The etch step (*O)3SiF + HCl(g) → (*O)2SiClF + *OH (HCl breaking the Si-O back bond) on α-cristobalite SiO₂(101) with 4.9 NH₂ per nm² (1.63 nm² cell) was studied in RPBE//r²SCAN+rVV10 (remark: r2SCAN+rVV10 missed its lab check on barriers; a proton is already shared or passed in the adsorbed state; the surface is metastable, as it has a lower form), where its activation barrier (from the adsorbed state) equals 1.78 eV.